Task: estimate the r2SCAN result for the point defect Crᵢ in N1 Zr1 in No. 225.
Answer: partial charge on chromium from Bader analysis 0.56 e, local magnetic moment on Cr 0 Bohr magnetons, relaxation volume 17.2 Å3, minimum Cr-N distance 1.94 angstrom and minimum Cr-Zr distance 2.05 angstrom

Q: What does r2SCAN give for interstitial Cr in Ta in P42/mnm?
A: The partial charge on chromium from Bader analysis is -0.80 e, the local magnetic moment on Cr is 0 Bohr magnetons, the relaxation volume is 13.8 Å3 and the minimum Cr-Ta distance is 2.16 angstrom.

Q: What does r2SCAN give for cleavage through a sheet of Cr on Mo sites in the (100) plane of Mo in Im-3m (2.52 Cr per nm² or 1 per 4 primitive cells of the plane, neutral cell, cut between atomic planes 1.58 Å apart, with Cr on the relaxed surface after cleaving) (remark: r2SCAN probably overstates the clean faces' magnetism)?
A: The partial charge on chromium from Bader analysis is 0.30 e, the minimum Cr-Mo distance is 2.732 angstrom, the height of chromium relative to the outermost substrate atom is 0.17 angstrom and the local magnetic moment on Cr is 3.30 Bohr magnetons.

Q: What does r²SCAN+rVV10 give for a single Cr adatom on suspended single-layer 1H-MoS₂ containing one S vacancy in its upper face, at 2% biaxial tension (adsorption site on approach from below)?
A: The atoms-in-molecules (AIM) charge on Cr is 0.95 e, the Hirshfeld magnetic moment of Cr is 4.26 Bohr magnetons, the net spin magnetization is 4 Bohr magnetons, the minimum Cr–S distance is 2.37 angstrom and the minimum Cr–Mo distance is 2.84 angstrom.

Q: What does r2SCAN give for Cr interstitial migration in Nb in No. 229?
A: The q_Bader(Cr) at the transition state is -0.65 e, the transition-state chromium magnetic moment is 0 Bohr magnetons, the V_rel (saddle point) is 18.5 Å3 and the minimum Cr-Nb distance at the transition state is 2.14 angstrom.

Q: What does r2SCAN give for the point defect Cr_Si in Co1 Si2 in No. 225?
A: The partial charge on chromium from Bader analysis is 0.84 e, the local magnetic moment on Cr is 0 Bohr magnetons, the relaxation volume is 0.4 Å3, the minimum Cr-Co distance is 2.25 angstrom and the minimum Cr-Si distance is 2.66 angstrom.

Task: estimate the r2SCAN result for Cr interstitial migration in Ni3 Si1 in No. 221.
Answer: Bader charge on Cr in the most stable configuration 0.87 e, magnetic moment of Cr in the lowest-energy state 2.80 Bohr magnetons, ΔV_rel (ground state) 22.6 Å3, d_min(Cr-Ni) in the lowest-energy configuration 2.50 angstrom and d_min(Cr-Si) in the lowest-energy configuration 2.58 angstrom